{"compound": "Lu3O4F", "space_group": "Cmc21", "method": "r2SCAN", "density [g/cm³]": 8.90, "cohesive energy [eV/atom]": 7.01}
{"compound": "gamma′-GaNi3", "method": "r2SCAN", "density [g/cm³]": 9.21, "energy above competing phases [meV/atom]": -29, "cohesive energy [eV/atom]": 4.48, "states at Fermi level [per eV per atom]": 0.52}
{"compound": "CrGa2Se4", "space_group": "I-4", "method": "PBE", "density [g/cm³]": 4.62, "energy above competing phases [meV/atom]": 140, "cohesive energy [eV/atom]": 3.28, "states at Fermi level [per eV per atom]": 0.10}
{"compound": "InSiI5", "space_group": "P2_1/m", "method": "r2SCAN+rVV10", "density [g/cm³]": 4.34, "energy above competing phases [meV/atom]": 38, "cohesive energy [eV/atom]": 2.57}
{"compound": "Tc2CaSi2", "space_group": "I4/mmm", "method": "r2SCAN", "density [g/cm³]": 5.58, "energy above competing phases [meV/atom]": 16, "states at Fermi level [per eV per atom]": 0.49}
{"compound": "α-gallium germanium telluride", "method": "r2SCAN+rVV10", "density [g/cm³]": 5.39, "energy above competing phases [meV/atom]": -1, "cohesive energy [eV/atom]": 3.48, "measured": "density = 5.46 g/cm³ (rhombohedral, calculated from lattice parameters, X-ray)"}
{"compound": "CrBaF4", "space_group": "I4/mcm", "method": "r2SCAN+U", "density [g/cm³]": 4.34, "energy above competing phases [meV/atom]": 50}
{"compound": "Be2As2O7", "space_group": "Imm2", "method": "r2SCAN+rVV10", "density [g/cm³]": 3.80, "energy above competing phases [meV/atom]": 220, "cohesive energy [eV/atom]": 4.80}
{"compound": "ScBr2F", "space_group": "Immm", "method": "r2SCAN+rVV10", "density [g/cm³]": 3.79, "energy above competing phases [meV/atom]": -3, "cohesive energy [eV/atom]": 4.75}
{"compound": "fluorite-type copper dialuminide", "method": "r2SCAN", "density [g/cm³]": 4.14, "energy above competing phases [meV/atom]": -51, "cohesive energy [eV/atom]": 3.90, "states at Fermi level [per eV per atom]": 0.27, "measured": "CuAl2 (θ, I4/mcm): density = 4.36 g/cm³"}
{"compound": "Ni2AsO4Cl", "space_group": "I4_1/amd", "method": "r2SCAN+U", "density [g/cm³]": 4.50}
{"compound": "Tl4SnSe3", "space_group": "I4/mcm", "method": "r2SCAN+rVV10", "density [g/cm³]": 8.77, "energy above competing phases [meV/atom]": 34, "cohesive energy [eV/atom]": 3.03, "states at Fermi level [per eV per atom]": 0.00, "measured": "Tl4SnSe3 (P4/ncc): density = 8.43 g/cm³ (calculated from X-ray cell)"}